With DFT-PBEsol, we obtain for Hg3PbS2Se2 (Cmm2) (remark: doubtful) a directional harmonic mean hole mass ⟨1/mh*⟩⁻¹ of 1.259 m0. Calculations on Sr2ScNbO6 (P4/mbm, No. 127) with DFT-r2SCAN (remark: doubtful) yield a directional harmonic mean hole mass ⟨1/mh*⟩⁻¹ of 1.131 m0. With vdW-DF3-opt2, we obtain for Zr2TiS3Se3 (R3, No. 146) (remark: doubtful: the gap is so narrow that the bands may be inverted) a directional harmonic mean hole mass ⟨1/mh*⟩⁻¹ of 0.233 m0. Calculations on Ga4AlAs3Sb2 (Imm2, No. 44) with LAK yield a directional harmonic mean hole mass ⟨1/mh*⟩⁻¹ of 0.148 m0. With DFT-PBEsol, we obtain for CrPtF6 (P-1, No. 2) (on the lattice of CuPtF6) (remark: doubtful: the gap is so narrow that the bands may be inverted) a directional harmonic mean hole mass ⟨1/mh*⟩⁻¹ of 1.677 m0. Calculations on Ag3TaSSe3 (R3m, No. 160) (-1% biaxial strain in the (11-20) plane) with DFT-r2SCAN yield a directional harmonic mean hole mass ⟨1/mh*⟩⁻¹ of 0.684 m0, an elastic strain energy of 0.759 meV/atom and a mean in-plane stress σ∥ (positive = tensile) of -0.381 GPa. With DFT-r2SCAN, we obtain for Ba3Sn2O7 (Cmmm, No. 65) a directional harmonic mean hole mass ⟨1/mh*⟩⁻¹ of 1.292 m0. With DFT-r2SCAN, we obtain for Mg6S2SeTe3 (P3m1) a directional harmonic mean hole mass ⟨1/mh*⟩⁻¹ of 0.556 m0.